TlI3 (Pnma), (001) surface, 4.8 Å film / optPBE-vdW / valence band maximum below the vacuum level 6.2 eV
Bi2CaO4 (No. 12), (001) surface, 12.2 Å thin film / HSE03 / valence band maximum below the vacuum level 6.1 eV